DFT results

With LAK on r2SCAN geometries, we obtain for an H atom (neighbours Ga at 1.65 Å (which has 5 O), Ga at 1.81 Å (3 O); nearest O at 2.45 and 2.54 Å) at an O vacancy holding one H (charge 0; as H on metal; the missing O was bonded to 3 Ga; nearest metals Ga at 1.7 Å, Ga at 1.8 Å, Ga at 1.9 Å, Ga at 3.3 Å and Ga at 3.3 Å) in amorphous Ga2O3 (remark: not checked against measurements; a learned potential made the glass; this form is never the stable one in HSE06) a ¹H a_iso of 91 MHz, a ¹H HFCC (smallest-magnitude principal component) of 82.0 MHz, an intermediate-magnitude principal value of the ¹H hyperfine tensor of 86.0 MHz and a ¹H HFCC (largest-magnitude principal component) of 104 MHz.

With DFT (r2SCAN), we obtain for an H that isn't a hydroxyl's at interstitial H (charge 0; with a neutral H atom or a hole on O) in InGaZnO4 (amorphous, low density, 5.53 g/cm³) (remark: a learned potential made the glass; such forms are almost never the stable ones; most sites ionize in HSE06) a site-averaged isotropic hyperfine constant of ¹H (10 sites) of 776 MHz, a min a_iso(¹H) over 10 sites of 559 MHz, a ¹H isotropic hyperfine parameter (upper end of the range over 10 sites) of 1009 MHz, a 1σ spread in A_iso(¹H) across 10 sites of 162 MHz, an isotropic ¹H hyperfine coupling (mean over the 3 sites where it's bonded to 1 In and 1 Zn) of 892 MHz and an isotropic ¹H hyperfine coupling (mean over the 6 sites where it's bonded to 2 Zn) of 683 MHz.